optB88-vdW predicts that V4TaIr5 in No. 123 (lattice parameters set to V4CrIr5 values) has a mean density of states in a window of roughly ±0.2 eV centred on EF of 1.000 states/eV per atom.
HISS+SOC gives YFeIrSi2 in No. 119 ((001)-plane biaxial strain: +2%, cell clamped out of plane) a mean density of states in a window of roughly ±0.2 eV centred on EF of 0.260 states/eV per atom, a strain energy of 16.19 meV/atom and an average in-plane stress (σxx + σyy)/2 (tensile > 0) of 8.049 GPa.